Computed values

a mean-field microkinetic model on optB88-vdW//rev-vdW-DF2 (worse than guessing on published processes) gives ZrI4/SiH4/H2 thermal ALD of ZrSi2 on the Si-terminated ZrSi2(021) surface (axes c < a < b) (doses: 10 Pa for 2 s then 100 Pa for 10 s then 100 Pa for 10 s, with 5 s purges) (remark: this model missed its lab check; some by-products' volatility is assumed; no growth of ZrSi2; that may be false, as this functional puts deposition too far uphill) a net per-cycle Si growth at 100 °C of 0.00 atoms/nm², a net per-cycle Zr growth at 100 °C of 0.00 atoms/nm², a net per-cycle Si growth at 200 °C of 0.00 atoms/nm² and a net per-cycle Zr growth at 200 °C of 0.00 atoms/nm².
a mean-field microkinetic model on r2SCAN+rVV10//rev-vdW-DF2 (worse than guessing on published processes) gives thermal ALD of TiSi2 on Si/Ti-terminated C54-TiSi2(131) (axes a < b < c) from Ti(N(CH3)2)3Cp, then SiCl4, then H2 (doses: 10 Pa for 2 s then 100 Pa for 10 s then 100 Pa for 10 s, with 5 s purges) (remark: this model missed its lab check; the precursor already loosens a ligand as it lands; the model has no sink for the precursor's carbon, so any that stays limits growth; saturation is unsure, as dense layers rebuild the surface; no growth of TiSi2, with solid Si3N4 favoured; that may be false, as this functional puts deposition too far uphill; not yet steady) a net per-cycle Si growth at 300 °C of 0.023 atoms/nm² and a net per-cycle Ti growth at 300 °C of 0.011 atoms/nm².
a mean-field microkinetic model on RPBE//rev-vdW-DF2 (worse than guessing on published processes) gives thermal ALD of Ti5Si3 on Si/Ti-terminated Ti5Si3(0001) from Ti(N(CH3)2)2Cl2, then SiH3N(CH3)2 (doses: 10 Pa for 2 s then 100 Pa for 10 s, with 5 s purges) (remark: this model missed its lab check; growth from the precursor alone may be false; the model has no sink for the precursor's carbon, so any that stays limits growth; no growth of Ti5Si3; that may be false, as this functional puts deposition too far uphill) a net per-cycle Si growth at 100 °C of 0.00 atoms/nm², a net per-cycle Ti growth at 100 °C of 0.00 atoms/nm², a net per-cycle Si growth at 200 °C of 0.0095 atoms/nm², a net per-cycle Ti growth at 200 °C of 0.0093 atoms/nm², a net per-cycle Si growth at 300 °C of 0.00 atoms/nm² and a net per-cycle Ti growth at 300 °C of 0.00 atoms/nm².